Relaxed structures from a DFT study of a C vacancy near the interface of SiO2 on 4H-SiC(1-100)

They can include metastable forms and reference structures, such as a clean host or a free molecule. Learned potentials proposed many of the starting structures, and made any amorphous part.

A periodic cell (C79H4O69Si112, charge -1, net moment 1 μB), relaxed in r2SCAN:
264
Lattice="12.3112 0 0 0 10.0772 0 -0.1149 0.7693 25.09" pbc="T T T"
C 4.573 7.187 0.131
Si 7.607 5.159 0.187
Si 4.51 5.273 0.167
C 7.738 7.065 0.201
C 1.461 7.18 0.247
H 3.02 10.028 0.177
Si 1.458 5.289 0.321
Si 10.731 5.142 0.367
C 10.714 7.031 0.411
C 6.055 4.563 1.032
Si 6.133 7.764 1.031
Si 6.081 2.68 1.129
Si 3.013 2.778 1.127
C 9.135 4.536 1.13
Si 3.035 7.758 1.135
Si 12.278 2.649 1.171
Si 9.166 2.691 1.231
C 12.283 4.535 1.186
C 3.018 4.673 1.181
Si 9.171 7.751 1.239
Si 12.254 7.759 1.211
C 3.027 9.626 1.199
C 6.151 9.646 1.153
C 9.179 9.643 1.186
C 12.216 9.637 1.204
Si 4.581 0.195 2.026
C 1.514 2.086 2.035
C 4.538 2.094 1.999
Si 1.486 0.192 2.051
Si 7.651 0.175 2.094
Si 10.705 0.184 2.112
C 7.615 2.071 2.057
C 10.726 2.081 2.081
C 6.091 7.098 2.787
Si 6.086 5.206 2.854
Si 9.151 5.206 2.928
C 3.029 7.138 2.92
Si 3.032 5.25 2.951
Si 12.261 5.205 2.966
C 9.141 7.101 3.004
C 12.247 7.106 2.972
Si 1.503 2.708 3.824
Si 4.563 2.707 3.797
Si 7.633 2.694 3.822
Si 10.724 2.71 3.846
C 1.497 4.597 3.844
C 4.572 4.591 3.796
C 7.616 4.563 3.769
C 10.706 4.597 3.827
Si 1.494 7.747 3.836
Si 4.597 7.738 3.787
C 1.49 9.637 3.827
C 4.593 9.634 3.801
C 7.66 9.625 3.848
Si 7.524 7.704 3.857
Si 10.69 7.737 3.876
C 10.72 9.626 3.866
Si 3.051 0.179 4.697
Si 6.126 0.185 4.711
Si 12.271 0.189 4.731
C 3.037 2.077 4.697
C 6.1 2.077 4.686
C 9.184 2.089 4.722
C 12.27 2.088 4.716
Si 9.192 0.189 4.752
Si 7.598 5.232 5.549
Si 1.502 5.236 5.62
Si 4.598 5.239 5.577
Si 10.701 5.253 5.611
C 1.511 7.128 5.617
C 4.685 7.117 5.558
C 10.653 7.142 5.649
Si 6.528 7.712 6.342
Si 3.052 2.703 6.47
Si 6.122 2.694 6.458
Si 9.199 2.728 6.498
Si 12.277 2.727 6.489
C 3.054 4.597 6.488
C 6.096 4.559 6.468
C 9.181 4.62 6.485
C 12.258 4.619 6.497
Si 3.12 7.734 6.466
Si 12.249 7.753 6.515
C -0.021 9.641 6.506
C 3.068 9.623 6.474
C 6.183 9.632 6.465
C 9.253 9.715 6.538
Si 9.075 7.837 6.621
C 4.592 2.056 7.326
Si 4.629 10.229 7.334
C 1.503 2.084 7.356
C 7.664 2.101 7.367
C 10.762 2.122 7.41
Si 1.528 10.261 7.369
Si 7.688 10.29 7.375
Si 10.775 10.303 7.41
Si 6.145 5.228 8.219
C 6.218 7.104 8.2
Si 3.074 5.224 8.272
Si 12.271 5.237 8.285
Si 9.217 5.25 8.271
C -0.018 7.128 8.301
C 3.095 7.117 8.259
C 9.26 7.131 8.357
Si 1.504 2.701 9.125
Si 4.611 2.7 9.071
Si 7.677 2.719 9.128
C 1.506 4.593 9.148
C 7.67 4.599 9.107
Si 1.546 7.747 9.142
Si 4.68 7.725 9.09
C 4.627 9.609 9.113
Si 10.767 2.731 9.194
C 4.627 4.59 9.161
C 10.741 4.618 9.224
Si 7.699 7.745 9.169
Si 10.766 7.761 9.217
C 1.525 9.633 9.155
C 7.702 9.638 9.152
C 10.782 9.653 9.191
C 3.071 2.046 9.913
C 6.124 2.071 9.965
C 9.212 2.087 10.031
Si 3.09 10.223 9.996
Si 6.151 10.263 9.992
C 0.005 2.107 10.116
Si 0.002 10.28 10.087
Si 9.235 10.281 10.053
Si 7.665 5.243 10.849
Si 1.506 5.24 10.913
C 1.545 7.13 10.929
C 4.698 7.114 10.906
Si 4.67 5.221 10.967
Si 10.738 5.27 11.029
C 7.702 7.139 10.964
C 10.745 7.161 11.032
Si 3.057 2.7 11.607
Si 6.086 2.679 11.712
C 3.056 4.588 11.742
Si 9.227 2.694 11.8
C 9.14 4.57 11.786
Si 3.144 7.696 11.756
Si 0.005 7.77 11.824
Si 6.192 7.802 11.834
C 3.098 9.569 11.79
C 6.158 9.677 11.768
C 9.24 9.699 11.85
Si 0.007 2.761 11.929
C 6.223 4.551 11.862
C -0.021 4.657 11.936
Si 9.198 7.821 11.893
C 0.006 9.633 11.89
C 4.535 2.09 12.593
C 7.621 2.121 12.639
C 1.634 2.053 12.651
C 10.756 2.094 12.722
Si 1.593 10.226 12.683
Si 4.612 10.277 12.65
Si 7.666 10.333 12.679
Si 10.782 10.298 12.791
O 8.711 4.949 13.161
O 3.317 6.926 13.219
O -0.013 7.116 13.334
Si 3.019 5.335 13.444
Si 7.165 4.452 13.522
O 6.389 7.501 13.474
O 8.989 7.571 13.532
Si 0.117 5.513 13.617
H 10.688 2.484 13.748
O 7.321 2.84 13.894
O 2.143 2.521 13.956
Si 3.787 2.774 14.122
H 4.639 9.824 14.058
O 1.597 5.245 14.203
O 1.739 9.725 14.221
O 7.62 9.727 14.2
O 4.03 4.401 14.327
Si 7.662 8.097 14.342
O 10.836 9.834 14.37
O 11.409 5.1 14.804
O 6.661 5.125 14.872
O 4.215 2.077 15.494
O 2.802 7.745 15.736
Si 1.769 9.003 15.658
O 7.653 7.816 15.94
Si 11.196 9.413 15.893
O 0.245 8.523 15.967
Si 11.344 4.69 16.364
Si 6.115 5.164 16.386
O 11.028 3.102 16.454
O 5.078 6.411 16.466
O 9.963 8.679 16.609
O 11.524 0.617 16.806
Si 3.988 7.529 16.832
O 2.286 10.1 16.752
Si 4.204 2.84 16.919
O 5.493 3.787 16.97
O 2.96 3.861 17.093
O 0.455 4.936 17.143
O 10.127 5.458 17.085
O 4.628 9.027 17.104
Si 8.511 8.354 17.243
O 7.421 5.277 17.286
Si 11.701 2.039 17.472
O 0.94 2.429 17.723
Si 3.59 10.152 17.726
Si 1.539 3.932 17.838
O 4.176 1.575 17.941
Si 8.806 5.539 18.018
O 7.777 9.641 17.964
O 3.237 7.108 18.213
O 8.688 7.148 18.352
O 11.027 2.146 18.93
O 8.907 4.366 19.155
O 3.182 9.596 19.196
O 1.817 4.341 19.375
Si 8.013 10.207 19.502
Si 3.327 8.014 19.558
O 9.586 9.796 19.63
O 7.885 1.792 19.779
O 4.816 7.767 20.127
Si 8.559 3.252 20.319
O 11.692 8.163 20.335
Si 11.277 2.16 20.532
O 2.082 7.607 20.478
O 7.003 9.32 20.47
Si 10.671 9.375 20.749
Si 1.201 4.344 20.87
O 0.195 3.086 21.004
O 11.54 10.72 21.042
O 9.9 2.785 21.104
O 0.38 5.74 21.051
Si 0.602 7.348 21.073
Si 6.099 8.068 21.064
O 6.931 6.681 21.233
O 7.779 4.187 21.428
O 2.423 4.146 21.943
O 9.684 8.975 21.953
Si 7.798 5.654 22.162
O 9.239 6.433 22.344
O 5.455 8.338 22.513
O 0.587 7.901 22.577
Si 9.366 7.894 23.083
O 2.9 8.968 23.104
Si 2.72 4.505 23.497
Si 4.44 8.924 23.607
O 4.072 5.414 23.743
O 7.305 5.467 23.704
Si 1.376 8.79 23.658
O 0.743 10.305 23.69
O 4.947 10.486 23.728
O 7.631 0.89 23.859
O 10.476 0.868 23.892
O 1.433 5.421 23.905
O 7.978 8.232 23.896
H 10.683 5.512 24.041
O 10.622 8.137 24.082
Si 11.96 1.035 24.58
Si 6.152 1.107 24.555
Si 9.052 1.195 24.611
O 2.834 3.256 24.565
O 5.938 2.717 24.734
O -0.114 2.655 24.775
O 9.067 2.819 24.817

A periodic cell (C79H4O69Si112), relaxed in r2SCAN:
264
Lattice="12.3112 0 0 0 10.0772 0 -0.1149 0.7693 25.09" pbc="T T T"
C 4.574 7.219 0.135
Si 7.61 5.194 0.205
Si 4.514 5.304 0.175
C 7.731 7.099 0.222
C 1.454 7.202 0.234
H 3.006 10.056 0.167
Si 1.46 5.311 0.312
Si 10.729 5.174 0.378
C 10.702 7.063 0.434
Si 6.127 7.804 1.038
Si 6.08 2.727 1.142
Si 3.011 2.803 1.123
C 6.063 4.607 1.068
Si 3.023 7.785 1.114
Si 9.17 2.73 1.243
Si 12.278 2.668 1.164
C 9.138 4.577 1.16
C 12.286 4.554 1.181
C 3.019 4.697 1.182
Si 12.254 7.78 1.201
C 3.019 9.653 1.189
C 6.144 9.69 1.153
C 9.164 9.682 1.193
C 12.211 9.657 1.199
Si 9.154 7.789 1.269
Si 1.478 0.211 2.041
Si 4.568 0.231 2.012
C 1.513 2.104 2.033
C 4.535 2.128 2.003
Si 7.638 0.236 2.086
Si 10.702 0.201 2.105
C 7.615 2.138 2.082
C 10.728 2.095 2.08
C 6.074 7.146 2.815
Si 3.031 5.27 2.944
Si 6.101 5.255 2.893
C 3.006 7.157 2.897
Si 12.271 5.211 2.957
Si 9.164 5.253 2.956
C 12.247 7.112 2.955
C 9.106 7.149 3.063
Si 1.503 2.716 3.818
Si 4.556 2.74 3.794
Si 10.731 2.704 3.843
C 1.505 4.605 3.843
C 4.577 4.624 3.803
C 10.723 4.592 3.828
Si 1.482 7.755 3.825
Si 4.546 7.774 3.752
C 1.482 9.644 3.82
C 4.572 9.667 3.793
C 7.629 9.695 3.832
Si 7.646 2.748 3.856
C 7.65 4.664 3.859
Si 10.71 7.737 3.867
Si 7.453 7.829 3.898
C 10.717 9.624 3.862
Si 3.03 0.199 4.693
Si 6.097 0.249 4.693
Si 9.176 0.166 4.732
Si 12.265 0.182 4.725
C 3.036 2.094 4.698
C 6.096 2.13 4.687
C 9.192 2.072 4.729
C 12.275 2.079 4.714
C 4.55 7.134 5.53
Si 1.525 5.222 5.62
Si 4.611 5.247 5.575
Si 10.784 5.184 5.614
C 1.51 7.116 5.605
C 10.779 7.072 5.622
Si 7.817 5.274 5.69
Si 6.138 7.817 6.244
Si -0.027 2.677 6.494
Si 3.051 2.712 6.47
Si 6.147 2.731 6.454
Si 9.234 2.658 6.51
C 9.294 4.514 6.538
C -0.006 4.567 6.514
C 3.079 4.599 6.492
C 6.174 4.643 6.455
Si 9.213 7.548 6.511
Si -0.017 7.723 6.514
Si 3.051 7.748 6.473
C 9.163 9.519 6.477
C 3.043 9.638 6.472
C 12.28 9.606 6.496
C 6.111 9.682 6.453
C 4.602 2.101 7.321
Si 4.587 10.278 7.344
C 10.762 2.021 7.404
C 1.51 2.068 7.362
C 7.674 2.061 7.352
Si 7.661 10.237 7.358
Si 10.738 10.193 7.391
Si 1.507 10.253 7.375
C 6.211 7.136 8.116
Si 6.161 5.245 8.215
Si -0.02 5.203 8.294
Si 3.081 5.221 8.277
Si 9.256 5.178 8.304
C -0.011 7.097 8.298
C 3.085 7.115 8.254
C 9.255 7.068 8.311
Si 1.508 2.685 9.131
Si 4.615 2.71 9.076
Si 7.678 2.69 9.122
C 7.677 4.578 9.1
Si 4.668 7.736 9.075
Si 7.7 7.735 9.123
C 4.614 9.617 9.102
C 7.693 9.619 9.134
Si 10.773 2.674 9.193
C 1.521 4.575 9.155
C 4.643 4.602 9.156
C 10.77 4.567 9.237
Si 1.541 7.73 9.155
Si 10.764 7.719 9.205
C 1.518 9.616 9.153
C 10.767 9.604 9.18
C 3.077 2.041 9.911
C 6.125 2.061 9.958
C 9.211 2.059 10.026
Si 3.081 10.218 10.001
Si 6.144 10.254 9.986
Si 9.228 10.253 10.044
C 0.008 2.075 10.115
Si -0.006 10.25 10.084
Si 7.67 5.221 10.845
Si 1.513 5.222 10.923
C 1.546 7.113 10.933
C 4.702 7.109 10.881
C 7.698 7.121 10.918
Si 4.677 5.215 10.967
Si 10.75 5.234 11.039
C 10.741 7.127 11.012
Si 3.061 2.689 11.611
Si 6.087 2.666 11.713
C 3.066 4.578 11.741
Si 9.228 2.67 11.798
C 9.143 4.547 11.782
Si -0.001 7.749 11.82
Si 3.147 7.687 11.751
Si 6.197 7.792 11.814
C 3.097 9.557 11.784
C 6.157 9.665 11.753
C 9.237 9.676 11.836
Si 0.008 2.737 11.933
C 6.228 4.54 11.857
C -0.012 4.633 11.943
Si 9.193 7.799 11.872
C 0 9.61 11.883
C 1.636 2.035 12.648
C 4.537 2.076 12.592
C 7.621 2.103 12.633
Si 4.613 10.263 12.648
C 10.755 2.071 12.719
Si 1.591 10.206 12.684
Si 7.665 10.315 12.67
Si 10.778 10.275 12.791
O 8.716 4.926 13.154
O 3.342 6.915 13.207
O -0.033 7.095 13.324
Si 3.031 5.328 13.446
O 6.395 7.481 13.446
Si 7.169 4.436 13.525
O 8.981 7.544 13.505
Si 0.119 5.497 13.626
H 10.683 2.46 13.745
O 2.144 2.511 13.949
O 7.32 2.822 13.887
Si 3.788 2.76 14.126
H 4.645 9.803 14.052
O 1.607 5.25 14.198
O 1.738 9.7 14.215
O 7.62 9.705 14.184
O 4.036 4.387 14.323
Si 7.662 8.075 14.331
O 10.831 9.81 14.364
O 11.412 5.082 14.808
O 6.662 5.115 14.866
O 4.215 2.062 15.493
O 2.801 7.727 15.735
Si 1.768 8.986 15.661
O 7.655 7.805 15.928
Si 11.194 9.402 15.895
O 0.243 8.509 15.962
Si 11.345 4.68 16.374
Si 6.117 5.151 16.386
O 11.027 3.094 16.459
O 5.078 6.397 16.461
O 9.957 8.673 16.606
O 2.288 10.089 16.744
O 11.526 0.612 16.797
Si 3.988 7.513 16.835
Si 4.207 2.826 16.922
O 5.497 3.772 16.961
O 2.964 3.848 17.092
O 0.46 4.928 17.141
O 10.131 5.453 17.091
O 4.627 9.012 17.102
Si 8.505 8.351 17.24
O 7.427 5.265 17.276
Si 11.703 2.029 17.474
O 0.942 2.42 17.724
Si 3.59 10.139 17.723
Si 1.543 3.923 17.84
O 4.179 1.56 17.94
Si 8.806 5.535 18.02
O 7.774 9.641 17.959
O 3.24 7.093 18.217
O 8.677 7.145 18.347
O 11.03 2.137 18.932
O 8.9 4.372 19.165
O 3.176 9.585 19.192
O 1.819 4.339 19.375
Si 8.009 10.211 19.498
Si 3.321 8.006 19.559
O 9.579 9.794 19.631
O 7.885 1.796 19.787
O 4.807 7.763 20.141
Si 8.561 3.257 20.329
O 11.676 8.158 20.342
Si 11.281 2.16 20.534
O 2.072 7.606 20.479
O 6.998 9.322 20.465
Si 10.664 9.379 20.752
Si 1.203 4.344 20.869
O 0.203 3.082 21.009
O 11.537 10.719 21.048
O 9.906 2.791 21.107
O 0.376 5.737 21.057
Si 0.592 7.346 21.07
Si 6.094 8.076 21.065
O 6.924 6.689 21.257
O 7.791 4.196 21.451
O 2.432 4.159 21.944
O 9.677 8.996 21.967
Si 7.796 5.664 22.179
O 9.229 6.457 22.376
O 5.459 8.371 22.517
O 0.578 7.908 22.575
Si 9.35 7.924 23.098
O 2.897 8.99 23.105
Si 2.732 4.524 23.492
Si 1.368 8.809 23.642
Si 4.439 8.957 23.6
O 7.304 5.487 23.73
O 0.733 10.322 23.684
O 4.936 10.524 23.732
O 4.085 5.431 23.757
O 7.622 0.931 23.861
O 10.465 0.903 23.896
O 1.445 5.44 23.903
O 7.966 8.271 23.922
H 10.666 5.544 24.052
O 10.598 8.176 24.11
Si 6.143 1.149 24.55
Si 11.954 1.057 24.57
Si 9.043 1.234 24.611
O 2.84 3.276 24.567
O -0.113 2.675 24.773
O 5.942 2.76 24.751
O 9.055 2.857 24.832

A periodic cell (C79H4O69Si112, charge +3, net moment 1 μB), relaxed in r2SCAN:
264
Lattice="12.3112 0 0 0 10.0772 0 -0.1149 0.7693 25.09" pbc="T T T"
C 4.611 7.194 0.144
Si 7.624 5.163 0.163
Si 4.529 5.28 0.152
C 7.771 7.072 0.186
C 1.494 7.186 0.228
H 3.038 10.035 0.162
Si 10.757 5.138 0.33
Si 1.487 5.296 0.294
C 10.748 7.032 0.363
Si 6.162 7.787 1.016
Si -0.006 2.658 1.143
Si 6.094 2.699 1.124
Si 3.03 2.79 1.104
C 9.157 4.547 1.125
C 6.08 4.583 1.05
Si 3.058 7.77 1.109
C 6.173 9.663 1.149
Si 9.195 2.702 1.214
C -0.004 4.543 1.168
C 3.041 4.683 1.179
Si 9.216 7.778 1.18
Si 12.294 7.772 1.168
C 3.048 9.637 1.187
C 12.24 9.647 1.182
C 9.198 9.663 1.17
Si 1.503 0.204 2.025
Si 4.593 0.214 2.002
C 1.534 2.095 2.025
C 4.556 2.109 2
Si 7.669 0.2 2.059
Si 10.736 0.197 2.078
C 7.638 2.096 2.07
C 10.75 2.089 2.067
Si 6.099 5.213 2.853
Si 9.197 5.208 2.896
Si 12.292 5.207 2.933
Si 3.045 5.257 2.932
C 3.056 7.146 2.911
C 6.139 7.116 2.852
C 12.287 7.109 2.937
C 9.213 7.108 2.961
Si 7.657 7.784 3.671
Si 1.518 2.714 3.803
Si 4.567 2.714 3.784
Si 7.655 2.697 3.825
Si 10.754 2.707 3.822
C 1.515 4.604 3.838
C 4.588 4.607 3.801
C 7.648 4.619 3.794
C 10.732 4.598 3.813
Si 1.517 7.758 3.81
Si 4.591 7.771 3.765
Si 10.765 7.752 3.822
C 1.504 9.643 3.815
C 4.598 9.65 3.796
C 10.742 9.631 3.847
C 7.671 9.624 3.856
Si -0.02 0.196 4.713
Si 3.047 0.195 4.689
Si 6.114 0.198 4.694
Si 9.221 0.19 4.72
C 3.048 2.088 4.697
C 6.116 2.088 4.691
C 9.204 2.085 4.717
C 12.287 2.09 4.708
Si 7.66 5.119 5.579
Si 1.509 5.229 5.607
Si 4.579 5.225 5.569
Si 10.751 5.223 5.584
C 1.516 7.126 5.601
C 4.614 7.125 5.556
C 10.739 7.117 5.598
Si -0.026 2.713 6.478
Si 3.042 2.711 6.466
Si 6.127 2.696 6.458
Si 9.21 2.697 6.489
C 3.056 4.604 6.494
C 6.12 4.615 6.467
C 9.207 4.62 6.484
C 12.268 4.604 6.498
Si -0.012 7.756 6.513
Si 3.051 7.756 6.49
Si 6.054 7.785 6.515
C -0.026 9.638 6.495
C 3.053 9.639 6.476
C 6.15 9.636 6.47
C 9.204 9.636 6.497
Si 9.32 7.792 6.56
C 4.594 2.087 7.33
C 1.5 2.088 7.361
C 7.667 2.088 7.359
C 10.75 2.098 7.396
Si 1.512 10.273 7.382
Si 4.58 10.269 7.364
Si 7.674 10.275 7.387
Si 10.771 10.275 7.407
Si 6.122 5.225 8.249
C 6.166 7.119 8.235
Si 3.054 5.229 8.285
Si 9.211 5.227 8.28
Si 12.269 5.231 8.286
C -0.035 7.125 8.289
C 3.068 7.125 8.269
C 9.203 7.121 8.271
Si 1.493 2.705 9.136
Si 4.591 2.713 9.092
Si 7.664 2.714 9.136
C 7.657 4.602 9.107
C 4.605 9.627 9.125
Si 10.765 2.716 9.192
C 1.491 4.595 9.155
C 4.611 4.604 9.171
C 10.726 4.607 9.217
Si 4.614 7.748 9.152
Si 1.519 7.752 9.167
Si 7.678 7.768 9.171
Si 10.751 7.757 9.201
C 1.508 9.637 9.159
C 7.686 9.646 9.151
C 10.761 9.642 9.179
C 3.056 2.057 9.924
C 6.113 2.082 9.968
C 9.201 2.088 10.029
Si 3.063 10.238 10.025
Si 6.132 10.277 10.012
C -0.012 2.102 10.115
Si -0.011 10.276 10.1
Si 9.228 10.275 10.062
Si 1.487 5.241 10.93
Si 7.632 5.247 10.855
C 1.522 7.132 10.938
C 4.674 7.127 10.928
C 7.682 7.143 10.938
Si 4.636 5.234 10.994
Si 10.738 5.251 11.031
C 10.708 7.145 10.997
Si 3.036 2.71 11.63
Si 6.048 2.694 11.719
Si 9.243 2.67 11.793
C 3.033 4.598 11.754
C 9.093 4.57 11.816
Si 3.113 7.71 11.788
Si -0.022 7.766 11.827
Si 6.178 7.813 11.85
C 3.083 9.579 11.801
C 6.148 9.696 11.776
C 9.233 9.696 11.845
Si -0.005 2.757 11.94
C -0.045 4.649 11.94
C 6.2 4.564 11.873
Si 9.179 7.819 11.891
C -0.013 9.628 11.887
C 4.516 2.101 12.608
C 1.615 2.05 12.667
C 7.589 2.132 12.656
C 10.734 2.084 12.732
Si 1.575 10.218 12.715
Si 4.593 10.287 12.678
Si 7.674 10.316 12.698
Si 10.779 10.281 12.819
O 8.706 4.923 13.162
O 3.3 6.935 13.23
O 12.226 7.104 13.318
Si 7.123 4.489 13.544
Si 2.993 5.349 13.474
O 6.391 7.486 13.464
O 8.967 7.538 13.508
Si 0.073 5.51 13.645
H 10.664 2.482 13.756
O 7.399 2.854 13.864
O 2.119 2.532 13.958
H 4.637 9.822 14.078
Si 3.761 2.784 14.158
O 1.563 5.26 14.2
O 1.732 9.697 14.228
O 7.626 9.707 14.201
O 4.012 4.41 14.326
Si 7.659 8.074 14.367
O 10.822 9.812 14.372
O 11.362 5.072 14.799
O 6.636 5.109 14.896
O 4.222 2.076 15.5
O 2.793 7.724 15.746
Si 1.759 8.981 15.688
O 7.643 7.789 15.945
Si 11.185 9.393 15.916
O 0.231 8.499 15.956
O 11.008 3.082 16.449
Si 11.322 4.669 16.378
Si 6.099 5.158 16.437
O 5.069 6.404 16.47
O 9.941 8.652 16.591
O 11.511 0.604 16.805
O 2.273 10.09 16.759
Si 4.194 2.828 16.948
Si 3.977 7.518 16.855
O 5.486 3.772 16.986
O 2.948 3.85 17.072
O 0.447 4.925 17.114
O 10.114 5.45 17.088
O 4.612 9.018 17.111
O 7.423 5.267 17.294
Si 8.503 8.338 17.263
Si 11.691 2.027 17.475
O 0.93 2.419 17.705
Si 3.574 10.138 17.746
Si 1.527 3.922 17.825
O 4.159 1.561 17.953
Si 8.805 5.528 18.04
O 7.766 9.631 17.955
O 3.236 7.089 18.234
O 8.679 7.138 18.368
O 11.024 2.14 18.934
O 8.907 4.361 19.176
O 3.164 9.579 19.21
O 1.801 4.338 19.359
Si 8.016 10.202 19.49
Si 3.321 8.001 19.576
O 9.59 9.78 19.603
O 7.892 1.78 19.78
O 4.807 7.766 20.161
Si 8.567 3.231 20.323
O 11.686 8.14 20.34
Si 11.283 2.149 20.534
O 2.084 7.588 20.505
O 7.017 9.31 20.467
Si 10.676 9.368 20.721
Si 1.2 4.328 20.856
O 0.207 3.065 21.017
O 11.542 10.704 21.042
O 9.906 2.769 21.119
O 0.377 5.719 21.071
Si 0.597 7.324 21.067
Si 6.115 8.062 21.051
O 6.943 6.672 21.234
O 7.784 4.159 21.448
O 2.441 4.138 21.926
O 9.679 8.979 21.937
Si 7.797 5.63 22.144
O 9.237 6.413 22.371
O 5.519 8.341 22.534
O 0.586 7.888 22.582
Si 9.37 7.89 23.042
O 2.936 8.948 23.102
Si 2.746 4.501 23.462
Si 1.401 8.789 23.616
Si 4.476 8.931 23.581
O 4.097 5.415 23.746
O 7.299 5.465 23.706
O 0.781 10.309 23.681
O 4.951 10.5 23.738
O 7.645 0.902 23.848
O 10.499 0.876 23.882
O 1.464 5.415 23.898
O 8.005 8.261 23.912
H 10.696 5.486 24.013
O 10.627 8.147 24.06
Si 11.992 1.047 24.539
Si 6.167 1.128 24.525
Si 9.072 1.216 24.57
O 2.865 3.262 24.559
O 5.964 2.735 24.742
O -0.09 2.665 24.76
O 9.075 2.834 24.809
